hydroxyl-covered β-Ga2O3(010) slab with 5.8 terminal and 5.8 bridging OH per nm² of surface, Ga atom (in C4H10GaO; bonded to O and C, and to 2 O of the surface) of the adsorbed product of the step O-GaEt2* + N2O → O-GaEt(OEt)* + N2 (earlier: GaEt3 binds at O-H and loses Et as C2H6), coverage 0.73 per nm² by r2SCAN ΔSCF on r2SCAN+rVV10 geometries (remark: not checked against measurements; the product may have lower forms) => Ga 2p3/2 XPS binding-energy shift referenced to Ga bonded to 3 C in gaseous Ga(C2H5)3 0.16 eV, initial-state part of the Ga 2p3/2 shift (relative to Ga bonded to 3 C in gaseous GaEt3) 0.79 eV, final-state (screening) part of the Ga 2p3/2 shift (relative to Ga bonded to 3 C in gaseous GaEt3) -0.63 eV